Q: What does r2SCAN meta-GGA give for orthorhombic intermetallic Sr3ZnIn in Cmcm?
A: The 400–700 nm absorption cross section per volume of a sphere in water in the small-particle limit is 40 μm²/μm³ and the 700–1350 nm absorption cross section per volume of a sphere in water in the small-particle limit is 6.6 μm²/μm³.

Task: estimate the r2SCAN meta-GGA result for orthorhombic intermetallic Sc5ZrAl6 in Immm.
Answer: 400–700 nm absorption cross section per volume of a sphere in water in the small-particle limit 14 μm²/μm³ and 700–1350 nm absorption cross section per volume of a sphere in water in the small-particle limit 3.6 μm²/μm³

Q: What does r2SCAN meta-GGA give for monoclinic intermetallic Pt8Zn2Al in C2/m?
A: The 400–700 nm absorption cross section per volume of a sphere in water in the small-particle limit is 14 μm²/μm³ and the 700–1350 nm absorption cross section per volume of a sphere in water in the small-particle limit is 3.5 μm²/μm³.

Task: estimate the r2SCAN meta-GGA result for tetragonal intermetallic Mg4Ga5Sn in P4/mmm.
Answer: 400–700 nm absorption cross section per volume of a sphere in water in the small-particle limit 5.7 μm²/μm³ and 700–1350 nm absorption cross section per volume of a sphere in water in the small-particle limit 1.1 μm²/μm³

Task: estimate the r2SCAN meta-GGA result for orthorhombic intermetallic Sc6Mg5Ag in Cmmm.
Answer: 400–700 nm absorption cross section per volume of a sphere in water in the small-particle limit 26 μm²/μm³ and 700–1350 nm absorption cross section per volume of a sphere in water in the small-particle limit 7.0 μm²/μm³

Task: estimate the r²SCAN+rVV10 result for orthorhombic scandium zirconium antimonide (Sc4ZrSb5) in Immm.
Answer: 400–700 nm absorption cross section per volume of a sphere in water in the small-particle limit 12 μm²/μm³ and 700–1350 nm absorption cross section per volume of a sphere in water in the small-particle limit 5.9 μm²/μm³

Q: What does r²SCAN+rVV10 give for La4SnAsSe2 in P2/m?
A: The 400–700 nm absorption cross section per volume of a sphere in water in the small-particle limit is 14 μm²/μm³ and the 700–1350 nm absorption cross section per volume of a sphere in water in the small-particle limit is 7.8 μm²/μm³.

Task: estimate the r2SCAN meta-GGA result for rhombohedral calcium iridium boride (Ca3Ir7B2) in R-3m.
Answer: 400–700 nm absorption cross section per volume of a sphere in water in the small-particle limit 16 μm²/μm³ and 700–1350 nm absorption cross section per volume of a sphere in water in the small-particle limit 2.6 μm²/μm³

Q: What does r2SCAN meta-GGA give for YScGa4 in F-43m?
A: The 400–700 nm absorption cross section per volume of a sphere in water in the small-particle limit is 9.5 μm²/μm³ and the 700–1350 nm absorption cross section per volume of a sphere in water in the small-particle limit is 3.2 μm²/μm³.

Q: What does r2SCAN meta-GGA give for Ni3IrZn4 in Pmmm?
A: The 400–700 nm absorption cross section per volume of a sphere in water in the small-particle limit is 22 μm²/μm³ and the 700–1350 nm absorption cross section per volume of a sphere in water in the small-particle limit is 5.1 μm²/μm³.

Task: estimate the r2SCAN meta-GGA result for tetragonal intermetallic Mg3CuAu4 in P4/mmm.
Answer: 400–700 nm absorption cross section per volume of a sphere in water in the small-particle limit 14 μm²/μm³ and 700–1350 nm absorption cross section per volume of a sphere in water in the small-particle limit 2.0 μm²/μm³

Task: estimate the r2SCAN meta-GGA result for monoclinic rhodium titanium selenide (RhTi2Se4) in C2/m.
Answer: 400–700 nm absorption cross section per volume of a sphere in water in the small-particle limit 18 μm²/μm³ and 700–1350 nm absorption cross section per volume of a sphere in water in the small-particle limit 7.5 μm²/μm³

Q: What does r2SCAN meta-GGA give for hexagonal intermetallic MoNi3Pt3 in P63/m?
A: The 400–700 nm absorption cross section per volume of a sphere in water in the small-particle limit is 9.5 μm²/μm³ and the 700–1350 nm absorption cross section per volume of a sphere in water in the small-particle limit is 2.7 μm²/μm³.

Task: estimate the r2SCAN meta-GGA result for Sr2Rh4PdSn3 in P-4m2.
Answer: 400–700 nm absorption cross section per volume of a sphere in water in the small-particle limit 21 μm²/μm³ and 700–1350 nm absorption cross section per volume of a sphere in water in the small-particle limit 6.0 μm²/μm³

Task: estimate the r2SCAN meta-GGA result for orthorhombic ordered Hf0.5Zr2.5Al in Pbam.
Answer: 400–700 nm absorption cross section per volume of a sphere in water in the small-particle limit 13 μm²/μm³ and 700–1350 nm absorption cross section per volume of a sphere in water in the small-particle limit 4.2 μm²/μm³

Q: What does r2SCAN meta-GGA give for BaIr4Ga6 in P-6m2?
A: The 400–700 nm absorption cross section per volume of a sphere in water in the small-particle limit is 17 μm²/μm³ and the 700–1350 nm absorption cross section per volume of a sphere in water in the small-particle limit is 4.0 μm²/μm³.